First-principles data

[PET-OMat-S (machine-learned potential)] Co2 Ni1 Ru3 Ti1 W1 (I2_12_12_1, orthorhombic): bulk modulus K = 233 GPa
[DFT (PBEsol)] Co2 Ni1 Y3 (P4/mmm, tetragonal): bulk modulus K = 93 GPa